DFT results

[r2SCAN+rVV10 with HSE06 band edges] hexagonal MoN(10-10) contact on cubic Cu₃NbS₄(100) (remark: this method failed a lab check: a barrier's change between two metals on one substrate): n-type SBH = 1.12 eV, p-type SBH = 1.46 eV
[r2SCAN+rVV10] monoclinic AlGa₃N₄(010) [wurtzite (11-20)] covered by monoclinic Sr₂Ru₃O₁₀(100): closest atomic contact across the interface = 1.78 Å, dipole potential step across the interface = -1.50 eV